DFT results

compound; space group; case; theory; remark; result
CaFeVO5; C2/c; -; r2SCAN+U; -; magnetic moment per atom 0.00 μB per atom
FeMn3Ti2; R-3m; -; r²SCAN; -; "calculated density 6.61 g/cc; cohesive energy 4.06 eV atom⁻¹; density of states at the Fermi level 0.462 per eV per atom"
Hg2W9O27; Cmc21; -; HSE06; -; "calculated energy gap including spin-orbit interaction 0.85 eV; calculated density 7.56 g/cc; E_compound − E_competing phases 33 meV atom⁻¹"
Hf3N3Y; P6/mmm; -; r²SCAN; -; "maximum on-site magnetic moment 0.16 Bohr magnetons; magnetization 0.04 T; abs((N_↑ − N_↓)/(N_↑ + N_↓)) at EF 14 %"
NiGaSbS4; Pnma; -; r2SCAN+rVV10; -; "maximum on-site magnetic moment 1.43 Bohr magnetons; magnetization 0.00 T; energy gain of the FM state over the most stable alternative spin configuration -9 meV per magnetic atom"
NbVTe2; P2/c; -; r2SCAN+rVV10; the magnetic order is undecided; magnetic moment per atom 0.00 μB per atom
S5Sc2Zn2; Cm; -; r2SCAN+rVV10; -; volume 20.3 Å³ per atom
RhS4V; C2221; -; r2SCAN+rVV10; -; formation energy from the elements -0.76 eV atom⁻¹
Rh4SbTe3; Pm; -; r²SCAN; -; "G-modulus 38 GPa; Young's modulus 102 GPa"
MnFe3Al8; P42/mnm; -; r²SCAN; -; volume 12.8 Å³ per atom
WMn3; Cmcm; no spin; r²SCAN; -; volume 12.0 Å³ per atom
BaCdSnTe4; Ama2; -; r2SCAN+rVV10; -; formation energy from the elements -0.84 eV atom⁻¹
Bi2O5Ti; P4mm; -; optB86b-vdW; -; volume 15.7 Å³ per atom
SrI2 (strontium iodide); P-3m1; -; r2SCAN+rVV10; -; magnetic moment per atom 0.00 μB per atom
CuF12Nb2; P-1; -; r2SCAN+U; -; formation energy from the elements -3.08 eV atom⁻¹
PbSe3Ti; Pnma; -; r2SCAN+rVV10; -; "G-modulus 19 GPa; Young's modulus 48 GPa"
CrO6Sr2Tc; R-3; -; r2SCAN linear response, Monte Carlo; -; TC (linear response) 565 K
AsCaNa; P-62m; -; r²SCAN; -; magnetic moment per atom 0.00 μB per atom
SiF4 (silicon tetrafluoride); I-43m; (110) slab; r2SCAN+rVV10; -; IP 11.01 eV
B6LiMoNb; P63/mmc; -; r²SCAN; -; volume 8.6 Å³ per atom
Bi2C; P4/mmm; -; r2SCAN+rVV10; -; formation energy from the elements 0.34 eV atom⁻¹
Co3GaGe3; F222; -; r²SCAN; -; magnetic moment per atom 0.00 μB per atom
takedaite (calcium orthoborate); -; (0001) slab; r²SCAN; -; IP 5.46 eV
Cr3FeLi12O20Ti4; Pm; -; r2SCAN+U; the magnetic order is undecided; magnetic moment per atom 0.05 μB per atom
(100)-oriented B18K5RbSi6 surface; Cm; -; r²SCAN; may be polar; surface energy γ 1.43 J m⁻²
(210)-oriented GeRhV surface; Pnma; -; r²SCAN; -; workfunction 4.51 eV
Zr3O2; R-3m; -; r²SCAN; -; magnetic moment per atom 0.00 μB per atom
BaF8W; P-62m; -; r²SCAN; -; formation energy from the elements -3.08 eV atom⁻¹
La2Te5Yb2; Cmcm; -; r2SCAN+rVV10; -; volume 34.2 Å³ per atom
Ca2O8P2Pd; C2/m; -; r²SCAN; -; "calculated density 3.66 g/cc; E_compound − E_competing phases 37 meV atom⁻¹; cohesive energy 5.50 eV atom⁻¹"
Fe4CoSiB2; I4/mcm; (310) surface; r²SCAN; -; workfunction 4.61 eV
OTeZn2; P1; -; r2SCAN+rVV10; -; formation energy from the elements -0.95 eV atom⁻¹